DFT results

We ran ωB97X-D3(BJ) on gaseous FeCp(OH)⁺ (quartet, cation of: (cyclopentadienyl)(hydroxo)iron) (remark: a ground state's spin is unsure) and found that its smallest iron–carbon internuclear separation (central atom to ligand) is 2.177 Å, its longest centre–ligand distance r_max(Fe–C) is 2.291 Å, its internuclear separation R(Fe–O) is 1.715 Å and its ∠(Cp_cent–Fe–O) is 169 °.

We ran PBE0-D3(BJ) on gaseous Fe(CO)4(SMe2) and found that its shortest Fe–C bond distance between the central atom and a ligand is 1.760 Å, its largest Fe-C separation between central Fe and a ligand C is 1.774 Å, its distance from the central Fe to the ligand S atom is 2.276 Å, its central Fe atomic charge from intrinsic atomic orbitals is 0.47 e and its QTAIM atomic charge q(Fe) at the central atom is 0.70 e.

When gaseous Fe(CO)3(CNMe)⁺ (doublet, cation of: tricarbonyl(methyl isocyanide)iron) is calculated with ωB97X-D3(BJ) (remark: a ground state's spin is unsure), the smallest iron–carbon internuclear separation (central atom to ligand) is 1.874 Å, the longest centre–ligand distance r_max(Fe–C) is 1.950 Å, the smallest carbon–iron–carbon angle is 89 ° and the θ_max(C–Fe–C) is 180 °.

We ran ωB97X-D3(BJ) on gaseous Fe(CO)4(PH3)⁻ (doublet, in loosely held pieces, anion of: tetracarbonyl(phosphine)iron) and found that its distance between the closest pair of iron and carbon atoms is 1.774 Å and its internuclear separation R(Fe–P) is 4.407 Å.

When gaseous Fe(allyl)⁻ (quintet, anion of: (allyl)iron) is calculated with ωB97X-D3(BJ), the smallest iron–carbon internuclear separation (central atom to ligand) is 2.037 Å and the longest centre–ligand distance r_max(Fe–C) is 2.208 Å.

When gaseous FeCpCl(CO)2 is calculated with PBE0-D3(BJ), the shortest Fe–C bond distance between the central atom and a ligand is 1.768 Å, the largest Fe-C separation between central Fe and a ligand C is 2.111 Å, the distance from the central Fe to the ligand Cl atom is 2.261 Å, the central Fe atomic charge from intrinsic atomic orbitals is 0.74 e and the QTAIM atomic charge q(Fe) at the central atom is 0.91 e.

When gaseous Fe(C2H4)(CO)3 (name: tricarbonyl(ethylene)iron) is calculated with ωB97X-D3(BJ) (remark: a ground state's spin is unsure), the smallest iron–carbon internuclear separation (central atom to ligand) is 1.839 Å, the longest centre–ligand distance r_max(Fe–C) is 2.180 Å, the smallest carbon–iron–carbon angle is 97 °, the θ_max(C–Fe–C) is 103 °, the smallest C-Fe-C2H4 angle is 106 degrees and the largest C-Fe-C2H4 angle is 124 degrees.

We ran PBE0-D3(BJ) on gaseous FeCpI(CO)2 and found that its shortest Fe–C bond distance between the central atom and a ligand is 1.763 Å, its largest Fe-C separation between central Fe and a ligand C is 2.110 Å, its distance from the central Fe to the ligand I atom is 2.588 Å, its central Fe atomic charge from intrinsic atomic orbitals is 0.67 e and its QTAIM atomic charge q(Fe) at the central atom is 0.80 e.

We ran ωB97X-D3(BJ) on gaseous FeCp(SiH3)(CO) (name: carbonyl(cyclopentadienyl)(silyl)iron) and found that its smallest iron–carbon internuclear separation (central atom to ligand) is 1.783 Å, its longest centre–ligand distance r_max(Fe–C) is 2.238 Å, its internuclear separation R(Fe–Si) is 2.330 Å, its angle subtended at Fe by C and the cyclopentadienyl ring centre is 138 °, its C–Fe–Si angle is 85 ° and its ∠(Cp_cent–Fe–Si) is 124 °.

When gaseous FeCpH(CO)2 (name: dicarbonyl(cyclopentadienyl)hydridoiron) is calculated with ωB97X-D3(BJ), the smallest iron–carbon internuclear separation (central atom to ligand) is 1.764 Å, the longest centre–ligand distance r_max(Fe–C) is 2.100 Å, the central atom–ligand distance d(Fe–H) is 1.485 Å, the C–Fe–C interatomic angle is 95 °, the angle subtended at Fe by C and the cyclopentadienyl ring centre is 129 ° and the smallest ∠(C–Fe–H) is 83 °.

We ran PBE0-D3(BJ) on gaseous Fe(dmbd)(CO)3 (dmbd: 2,3-dimethylbutadiene) and found that its shortest Fe–C bond distance between the central atom and a ligand is 1.759 Å, its largest Fe-C separation between central Fe and a ligand C is 2.066 Å, its central Fe atomic charge from intrinsic atomic orbitals is 0.64 e and its QTAIM atomic charge q(Fe) at the central atom is 0.77 e.

We ran ωB97X-D3(BJ) on gaseous Fe(CO)3(OH2)⁻ (doublet, in loosely held pieces, anion of: aquatricarbonyliron) (remark: a ground state's spin is unsure) and found that its distance between the closest pair of iron and carbon atoms is 1.781 Å.

We ran ωB97X-D3(BJ) on gaseous Fe(C2Me2)(CO)3⁺ (quartet, cation of: (2-butyne)tricarbonyliron) (remark: a ground state's spin is unsure) and found that its smallest iron–carbon internuclear separation (central atom to ligand) is 1.982 Å, its longest centre–ligand distance r_max(Fe–C) is 2.269 Å, its smallest carbon–iron–carbon angle is 107 °, its θ_max(C–Fe–C) is 112 °, its smallest C-Fe-C2Me2 angle is 108 degrees and its largest C-Fe-C2Me2 angle is 113 degrees.

When gaseous Fe(CO)3(OH2) (name: aquatricarbonyliron) is calculated with ωB97X-D3(BJ), the smallest iron–carbon internuclear separation (central atom to ligand) is 1.834 Å, the longest centre–ligand distance r_max(Fe–C) is 1.840 Å, the central atom–ligand distance d(Fe–O) is 2.122 Å, the C–Fe–C interatomic angle is 98 °, the smallest ∠(C–Fe–O) is 116 ° and the widest C–Fe–O angle is 124 °.

We ran ωB97X-D3(BJ) on gaseous Fe(chd)(CO)2⁺ (doublet, cation of: dicarbonyl(1,3-cyclohexadiene)iron) and found that its smallest iron–carbon internuclear separation (central atom to ligand) is 1.851 Å, its longest centre–ligand distance r_max(Fe–C) is 2.241 Å, its C–Fe–C interatomic angle is 95 °, its smallest C-Fe-chd angle is 132 degrees and its largest C-Fe-chd angle is 133 degrees.

We ran ωB97X-D3(BJ) on gaseous Fe(CO)4(CNMe)⁺ (doublet, cation of: tetracarbonyl(methyl isocyanide)iron) and found that its smallest iron–carbon internuclear separation (central atom to ligand) is 1.872 Å, its longest centre–ligand distance r_max(Fe–C) is 1.942 Å, its smallest carbon–iron–carbon angle is 88 ° and its θ_max(C–Fe–C) is 167 °.